SiH3(NMe2) adsorbed on bare Si0.5Ge0.5(100), with buckled dimers (p(2×2)), coverage 0.82 per nm², intact
functional: HSE06-D3//r2SCAN+rVV10
remark: the same calculation in r2SCAN+rVV10 missed its lab check; one random arrangement of the alloy; at best metastable, as a reacted form is lower in r2SCAN+rVV10
adsorption energy (negative if bound): -1.86 eV

V at the coincidence interface of Cu(111) with β-Si3N4(0001), one solute atom per 0.50 nm², matched at 9:1 surface cells, rotated by 0°, Si3N4 strained by -0.3% and -0.3%
functional: DFT-r2SCAN
remark: not checked against measurements; an idealized interface, with no sites tried inside the Si3N4
segregation energy from a substitutional site in bulk Cu (negative if bound) (most stable site): -0.75 eV

β-trisilicon tetranitride (P63/m), defect pair of a N vacancy and a Si-on-N antisite defect (V_N–Si_N), first N site 3-coordinate by Si, mean 1.74 Å, second N site 3-coordinate by Si, mean 1.74 Å, spin-only moments 0 μB (charge 0) and 1 μB (charge -1), charge 0 in a higher-lying local minimum
functional: HISS
remark: one charge is never the lowest (negative U); such values missed their lab check
emission width at 0 K (electron capture at charge 0): 0.51 eV
emission width at 0 K (hole capture at charge -1): 0.50 eV

alpha-quartz silicon(IV) oxide, defect pair of substitutional F on the O site and substitutional Al on the Si site (F_O–Al_Si), charge +1, spin 1/2, about C1 symmetry, nucleus: O with 2 Si at 1.60 to 1.63 Å, 2.53 Å from the atom with the most spin
functional: DFT-HSE06
remark: HSE06, which gave the structure, may spread the hole too far
isotropic ¹⁷O hyperfine coupling a: -10.9 MHz
axial ¹⁷O hyperfine coupling b (A∥ = a + 2b): -15.2 MHz
quadrupole coupling eQVzz/h of ¹⁷O: -4.74 MHz
field-gradient asymmetry η: 0.36
net spin on the atom (in its Voronoi cell): 0.086 electrons
net s spin on the atom (in its PAW sphere): 0.002 electrons

sinoite (disilicon dinitride oxide), O vacancy (V_O), μ_tot(q = 0) = 0 μB, μ_tot(q = -1) = 1 μB
functional: DD-r2SCAN
remark: such values missed their lab check
emission width at 0 K (hole capture at charge -1): 0.69 eV

columbium (Nb), Si-vacancy complex (V_Nb–Si_Nb), most stable configuration on the diffusion path
functional: RPBE
remark: the same calculation in PBEsol missed its lab check
lowest principal value of the elastic dipole (positive if it expands the crystal): -15.2 eV
middle principal value of the elastic dipole (positive if it expands the crystal): -15.2 eV
highest principal value of the elastic dipole (positive if it expands the crystal): -12.5 eV

adsorbed RuCl4 + adsorbed H → adsorbed RuCl3 + adsorbed HCl on Ru/Si-terminated CsCl-type RuSi(110)
functional: rev-vdW-DF2
remark: this method missed its lab check; only an estimate, as no saddle converged
activation barrier from the separately adsorbed reactants: 1.08 eV

titanium diboride (TiB2) (P6/mmm), vacancy-mediated Ag diffusion, substituting for Ti, as a complex with a vacant Ti site
functional: DFT-r2SCAN
Bader charge of Ag (at the transition state): 0.11 e
magnetic moment of Ag (at the transition state): 0.0 μB
relaxation volume (at the transition state): 9.3 Å³
shortest Ag-B distance (at the transition state): 2.28 Å
shortest Ag-Ti distance (at the transition state): 2.61 Å

ScAl7N8 (Cm), substitutional Ta on the Sc site (Ta_Sc), ordered phase of the alloy
functional: r2SCAN with HSE06 band edges
remark: such peaks were too low in GaN
emission peak if radiative (hole capture at charge +1): 2.97 eV

Hf0.25Zr0.75O2, tetragonal, S.G. P42/nmc, 3.12% of cation sites occupied by Ce, σ = 0, single SQS configuration, Zr24Hf7CeO64
functional: DFT-PBEsol
remark: not checked against measurements
mean optical permittivity: 5.58

copper (Cu) (Fm-3m), hop of a single Fe impurity into an adjacent Cu vacancy, jump distance 2.53 Å, fractional displacement (0, 0.5, 0.5)
functional: r2SCAN + a wind-force scattering model
remark: this method missed its lab check; rough, as its electronic state may switch along the path; the functionals differ widely
electron-wind coefficient K, the wind's effective charge times the resistivity (negative if pushed along the electron flow) (current along the jump): -193 μΩ cm

VN(001)/P4mm-PbTiO3(001)/VN(001) capacitor under short-circuit boundary conditions, 17 cation planes thick, ending in TiO2, rock-salt VN strained to fit the film, abrupt single-domain model
functional: r2SCAN+rVV10
remark: not checked against measurements; the electrode is strained by up to 5.3%
out-of-plane strain in the film's middle (relative to the bulk at the same in-plane lattice): -1.6 %